First-principles data

Compound, Space group, Method, Band gap E_g including spin-orbit coupling (r2SCAN) [eV]
C11H15N3O6, "P-1, No. 2", r2SCAN + spin-orbit coupling, 1.78